Computed values

compound; space group; method; wire-grid extinction ratio at 365 nm [dB]; wire-grid transmittance at 365 nm [%]
ZnMn2C; P63/mmc, hexagonal; Meep, on r2SCAN; 25.4; 65
B2 CoFe; -; Meep, on r2SCAN; 39.2; 66
Ni5K2Si4; C2/m, monoclinic; Meep, on r2SCAN; 15.7; 62
Ag3Pd4; Immm, orthorhombic; Meep, on r2SCAN; 22.4; 65